DFT results

scalar-relativistic r²SCAN predicts that a free pair of neutral sodium and rhenium atoms (lowest electronic state identified) has an E<sub>HOMO</sub> at R = 0.25 Å of -5.67 eV, an E<sub>HOMO</sub> at R = 0.3 Å of -5.62 eV, an E<sub>HOMO</sub> at R = 0.35 Å of -5.39 eV, an E<sub>HOMO</sub> at R = 0.4 Å of -5.12 eV, an E<sub>HOMO</sub> at R = 0.45 Å of -4.85 eV and an E<sub>HOMO</sub> at R = 0.5 Å of -4.38 eV.
rev-vdW-DF2//r²SCAN+rVV10 gives bis(cyclopentadienyl)ruthenium adsorbed on a full inhibitor layer of 3-hexyne (bound by hexyne → C6H9* + ½ H2; 2.8 per nm²), less one molecule per cell, on pristine (100) surface of TiN (1.78 nm² surface unit cell) (remark: not checked against measurements) a molecular ΔE<sub>ads</sub> (negative for binding) of -0.77 eV.
r2SCAN gives P substituting for Si (P<sub>Si</sub>) in alpha-quartz SiO<sub>2</sub> (P3<sub>2</sub>21) (charge state +1, C2 symmetry) an average P–O bond length over 4 bonds to the defect P of 1.531 Å and a total spin magnetic moment of 0 μ_B.
r2SCAN predicts that an O atom (bonded to 1 Ga and 3 Zn; to 1 In, 1 Ga and 3 Zn without the defect; 3.18 Å from the defect) at an O vacancy (charge 0; the missing O was bonded to 1 Ga and 3 Zn; nearest metals Zn at 1.7 Å, Zn at 1.8 Å, Ga at 1.8 Å, Zn at 2.6 Å and In at 3.4 Å) in InGaZnO<sub>4</sub> (amorphous) (remark: not checked against measurements; a learned potential made the glass; with the core hole its sign may differ) has an initial-state O 1s core-level binding energy shift relative to the O average in the defect-free film of 0.14 eV and an O 1s BE shift (initial state only, same atom, defective minus pristine) of -0.07 eV.
r²SCAN + a Boltzmann size-effect model predicts that Re<sub>3</sub>N (P-6m2) (Fuchs–Sondheimer p = 0, no grain-boundary scattering, averaged over orientations) (remark: not checked against measurements; its bulk resistivity comes from a calculation that missed its lab check) has an electrical resistivity at T = 295 K for a square cross-section interconnect line with 5 nm width of 33.0 μΩ cm, an electrical resistivity at T = 295 K for a square cross-section interconnect line with 10 nm width of 23.6 μΩ cm, an electrical resistivity at T = 295 K for a square cross-section interconnect line with 20 nm width of 18.9 μΩ cm and an electrical resistivity at T = 295 K for a square cross-section interconnect line with 50 nm width of 16.3 μΩ cm.
r2SCAN predicts that a free-standing 0.63 nm thick (110) film of RhAl (Pm-3m) (3 atomic layers, 300 K, current along [001]) (remark: not checked against measurements) has a conductance per unit width in the ballistic limit (Fermi energy shifted by -0.2 eV) of 6.06 G₀/nm, a conductance per unit width in the ballistic limit (Fermi energy shifted by -0.1 eV) of 6.59 G₀/nm, a conductance per unit width in the ballistic limit (Fermi energy shifted by +0.1 eV) of 6.87 G₀/nm and a conductance per unit width in the ballistic limit (Fermi energy shifted by +0.2 eV) of 7.02 G₀/nm.
r²SCAN+rVV10 gives bis(ethylcyclopentadienyl)ruthenium adsorbed on a full inhibitor layer of butylphosphonic acid (bound by BuPO3H2 + OH* → PC4H10O3* + H2O; 3.3 per nm²) on amorphous HfO<sub>2</sub> with 6.7×10¹⁴ OH/cm² (1.19 nm² surface unit cell) (remark: not checked against measurements; one patch of a glass that a learned potential made) a molecular ΔE<sub>ads</sub> (negative for binding) of -0.79 eV.
LAK on r²SCAN geometries gives a Zn atom (bonded to 4 O; 3.89 Å from the defect) at an O vacancy holding two H (charge 0; as two H on metals; the missing O was bonded to 2 Ga and 1 Zn; nearest metals Ga at 1.7 Å, Zn at 1.9 Å, Ga at 2.9 Å, Zn at 3.4 Å and Zn at 3.6 Å) in amorphous Ga-Zn-O with Ga:Zn = 1:5 (remark: such values missed their lab check; a learned potential made the glass; includes a lasting rearrangement of the glass) a ⁶⁷Zn quadrupole coupling constant (C_Q) of -22.0 MHz.
RPBE//rev-vdW-DF2 predicts that the reaction CH3C(O)CHCHC(CC)CC* + O* → CH2C(O)CHCHC(CC)CC* + OH* on Ru(10-11) (remark: not checked against measurements) has a reaction energy at infinite separation of the adsorbed species of 0.32 eV.
scalar-relativistic r²SCAN gives a free pair of neutral osmium and bismuth atoms (lowest electronic state identified) an E<sub>HOMO</sub> at R = 1 Å of -4.28 eV, an E<sub>HOMO</sub> at R = 1.1 Å of -4.50 eV, an E<sub>HOMO</sub> at R = 1.2 Å of -4.23 eV, an E<sub>HOMO</sub> at R = 1.3 Å of -3.89 eV, an E<sub>HOMO</sub> at R = 1.4 Å of -4.09 eV and an E<sub>HOMO</sub> at R = 1.5 Å of -4.90 eV.
PBE0-D3(BJ) on r²SCAN+rVV10 geometries gives one Ar atom in amorphous Si4O5N2 (at one cell's lowest site, centred 3.15 Å from the nearest atom of the undisturbed glass, closest contact Ar to O 3.17 Å) (remark: not checked against measurements; a learned potential made the glass) a dissolution energy (referenced to the free gas, negative if favorable) of -0.23 eV.
scalar-relativistic PBE0 gives an isolated pair of neutral He and Hg atoms (lowest electronic state found, spin-unrestricted) (remark: unlike r2SCAN's) a net number of unpaired electrons at 0.4 Å of 0.00.